Within PBEsol, tetragonal CaMgCu in #129 is found to have an average volume per atom of 22.5 Å3/atom.